We ran r2SCAN + harmonic transition-state theory on regular O site near the interface between amorphous In3GaZn2O8 and amorphous HfO2 on top of it (1.7 Å into the amorphous In3GaZn2O8 from interface 1, total charge +1, reaction: O-H → H on another O, sought towards the channel's middle) (remark: one path at one site in one model; the products have a lower arrangement; only H's modes are counted; no tunnelling; not checked against measurements) and found that its deuterium kinetic isotope effect (k_H/k_D) for the backward reaction at 125 °C is 3.8 and its deuterium kinetic isotope effect (k_H/k_D) for the backward reaction at 400 °C is 2.4.
When an O3≡Si• dangling bond near the SiO2/Si0.75Ge0.25(001) interface, with the Si0.75Ge0.25 pseudomorphically strained to Si (3.6 Å into the amorphous SiO2 from interface 2, total charge 0, reaction: Si-H + HF → Si-F + H2) is calculated with r2SCAN + harmonic transition-state theory (remark: one path at one site in one model; the products have a lower arrangement; only H's modes are counted; no tunnelling; not checked against measurements), the deuterium kinetic isotope effect (k_H/k_D) for the backward reaction at 125 °C is 1.6 and the deuterium kinetic isotope effect (k_H/k_D) for the backward reaction at 400 °C is 1.8.